PBEsol predicts that the (010) surface of FeIr5 (space group Cm) (6.8 Å film) has a net moment of 0.49 μB per atom.

vdW-DF-cx predicts that the ScHfIrCu (110) surface (space group F-43m) (6.8 Å thick) has a work function of 3.40 eV.